Calculated properties

At the PBEsol level, Li2TaNbO6 [R3] (-0.8% biaxial strain in the (0001) plane) (remark: doubtful) shows a conduction-band effective mass of 1.36 m₀.
At the PBE level, B2 Ga1 P3 [Cmc2_1, no. 36] (+2.4% biaxial strain in (100), no Poisson relaxation) shows an energy relative to the unstrained structure of 16.15 meV per atom and a mean biaxial stress (tension positive) of 7.171 GPa.
At the r2SCAN level, Cs2 F6 Pb1 [Fm-3m, no. 225] (under 0.5 GPa pressure) shows a conduction-band effective mass of 1.12 m₀.
At the MACE-MPA-0 (machine-learned potential) level, Cd1 Mg2 O4 Zn1 [C2/m, no. 12] shows a G_VRH of 68.81 GPa, a VRH Young's modulus of 178.4 GPa, a largest normal-mode wavenumber at the simulation cell's Brillouin-zone center of 581.2 cm⁻¹ and a relative energy E_rel (reference: P4/mmm ordering) of -30.08 meV per atom.
According to PBEsol, Nb1 O6 Pb2 Sn1 [P4/mmm, no. 123] has a ΔH_f of -1.75 eV/atom.
According to LDA, C2 Ge1 Nb1 [P3m1, no. 156] has a N(E) within ~0.4 eV of E_F of 0.226 states/eV per atom.
According to PBE, Pb6 Se1 Te5 [P2/m, no. 10] has a cell volume per atom of 34.5 Å³/atom.
At the PW91 level, zinc-blende SiGe [F-43m] shows a cell volume per atom of 22.5 Å³/atom.
At the PET-OMat-S+D3(BJ) (machine-learned potential) level, InBAl2As4 [Pm] (remark: without LO-TO splitting) shows a highest phonon wavenumber at q = 0 (without LO–TO splitting) of 564 cm⁻¹.
According to r2SCAN, Ca1 Ge2 O5 [P-1, no. 2] (uniaxial strain ε = +3% along [010]) has a computed bandgap of 2.91 eV.
At the PET-OMat-S (machine-learned potential) level, Cu2Te (dicopper telluride) [Fm-3m, no. 225] shows a cell volume per atom of 19.4 Å³/atom.
According to PBE, a two-dimensional crystal of Hf2 S2 Se4 Zr1 (biaxial strain ε_∥ = +2%) has an electron affinity of 5.02 eV.